First-principles data

Within DFT (r2SCAN), Hf3Rh2CuGaAl2 in Amm2 is found to have a mean Bader charge (Hf) of 1.61 e, a mean Bader charge (Rh) of -2.31 e, a mean Bader charge (Cu) of -2.01 e, a mean Bader charge (Ga) of -0.36 e and a mean Bader charge (Al) of 1.07 e.
La2RhCu3Sn4 in P-4m2 was studied in DFT (r2SCAN), where its mean Bader charge (La) equals 1.54 e, its mean Bader charge (Rh) equals -0.98 e, its mean Bader charge (Cu) equals -0.43 e and its mean Bader charge (Sn) equals -0.20 e.
Within DFT (r2SCAN), F₈K₂Sn in C2/m, #12 is found to have a mean Bader charge (K) of 0.92 e, a mean Bader charge (Sn) of 2.82 e and a mean Bader charge (F) of -0.58 e.
BiRbSe₃Zn in P2₁/m, #11 was studied in r2SCAN+rVV10, where its mean Bader charge (Rb) equals 0.81 e, its mean Bader charge (Bi) equals 1.18 e, its mean Bader charge (Zn) equals 0.77 e and its mean Bader charge (Se) equals -0.92 e.
O₆PSr₃ in Cmc2₁, #36 was studied in DFT (r2SCAN), where its mean Bader charge (Sr) equals 1.63 e, its mean Bader charge (P) equals 3.84 e and its mean Bader charge (O) equals -1.46 e.
Within DFT (r2SCAN), AlGa₂InO₆ in C2/c, #15 is found to have a mean Bader charge (In) of 1.97 e, a mean Bader charge (Ga) of 1.94 e, a mean Bader charge (Al) of 2.60 e and a mean Bader charge (O) of -1.41 e.
Within DFT (r2SCAN), Sc13Ni2 in P-1 is found to have a mean Bader charge (Sc) of 0.48 e and a mean Bader charge (Ni) of -3.09 e.
MgYZr₂ in P4mm, #99 was studied in DFT (r2SCAN), where its mean Bader charge (Y) equals 0.76 e, its mean Bader charge (Mg) equals 0.26 e and its mean Bader charge (Zr) equals -0.51 e.
Within DFT (r2SCAN), Ni₃RhSn₄Sr₂ in P4̄m2, #115 is found to have a mean Bader charge (Sr) of 1.39 e, a mean Bader charge (Ni) of -0.55 e, a mean Bader charge (Rh) of -0.88 e and a mean Bader charge (Sn) of -0.06 e.
Within DFT (r2SCAN), Nb6FeAl2 in P-62m is found to have a mean Bader charge (Nb) of 0.39 e, a mean Bader charge (Fe) of -1.39 e and a mean Bader charge (Al) of -0.47 e.
CaSi₂Zn in Cmcm, #63 was studied in DFT (r2SCAN), where its mean Bader charge (Ca) equals 1.39 e, its mean Bader charge (Zn) equals -0.13 e and its mean Bader charge (Si) equals -0.63 e.
Within r2SCAN+rVV10, LaZn3Sb3 in P63/mmc is found to have a mean Bader charge (La) of 1.56 e, a mean Bader charge (Zn) of 0.36 e and a mean Bader charge (Sb) of -0.88 e.
Within DFT (r2SCAN), Hf5C4N in Immm is found to have a mean Bader charge (Hf) of 2.09 e, a mean Bader charge (C) of -2.13 e and a mean Bader charge (N) of -1.91 e.
SSn₃Zr₅ in P6₃/mcm, #193 was studied in DFT (r2SCAN), where its mean Bader charge (Zr) equals 1.24 e, its mean Bader charge (Sn) equals -1.58 e and its mean Bader charge (S) equals -1.47 e.
Within DFT (r2SCAN), HfV₂ in P6₃/mmc, #194 is found to have a mean Bader charge (Hf) of 0.96 e and a mean Bader charge (V) of -0.48 e.
Within r2SCAN+U, Br₄CeCs in Cmcm, #63 is found to have a mean Bader charge (Cs) of 0.88 e, a mean Bader charge (Ce) of 2.00 e and a mean Bader charge (Br) of -0.72 e.